Calculated properties

Pb$_{2}$ZnH$_{6}$ (I4/mmm) / DFT (r2SCAN) / N(E$_{F}$): 0.113 states/eV per atom
CoTe (cobalt monotelluride) (P6$_{3}$/mmc), +0.75% equibiaxial strain in (0001) / r²SCAN+SOC / N(E$_{F}$): 0.693 states/eV per atom / strain energy: 1.376 meV per atom / average in-plane stress (tensile positive): 1.649 GPa
FeB-type hafnium monosilicide / DFT (r2SCAN) / N(E$_{F}$): 0.180 states/eV per atom
RuCoGa$_{2}$ (P4/mmm) / DFT (LDA) / N(E$_{F}$): 0.498 states/eV per atom / avg. Fermi velocity v$_{F}$: 4.100 10⁵ m/s
MnS (P63/mmc) / DFT (PBE) (remark: not the ground state) / N(E$_{F}$): 0.626 states/eV per atom / avg. Fermi velocity v$_{F}$: 3.586 10⁵ m/s / spin polarization around the Fermi energy: 28.59 % / largest single-site spin moment (m$_{max}$): 3.870 μ_B [experimental value: MnS (α, Fm-3m): ordered moment 5 μB (for Mn, low temperature, neutron diffraction)]
AuSbTe$_{2}$ (R$\bar{3}$m) / DFT (PBE) / N(E$_{F}$): 0.373 states/eV per atom
Ta$_{2}$TiC$_{3}$ (P$\bar{3}$m1) / DFT (PBE) (remark: doubtful) / N(E$_{F}$): 0.335 states/eV per atom
Si$_{4}$Ge$_{3}$C (P$\bar{4}$3m) / RPBE / N(E$_{F}$): 0.055 states/eV per atom
MoCr₂TaCN₃ (P3m1) / DFT (PBEsol) / N(E$_{F}$): 0.379 states/eV per atom
GaS (gallium monosulfide) (Fm$\bar{3}$m) / DFT (r2SCAN) / N(E$_{F}$): 0.438 states/eV per atom / avg. Fermi velocity v$_{F}$: 8.361 10⁵ m/s
SiPb (Fm$\bar{3}$m) / DFT (r2SCAN) / N(E$_{F}$): 0.566 states/eV per atom / avg. Fermi velocity v$_{F}$: 13.54 10⁵ m/s
LiWO$_{2}$ (R$\bar{3}$m) / SCAN / N(E$_{F}$): 0.183 states/eV per atom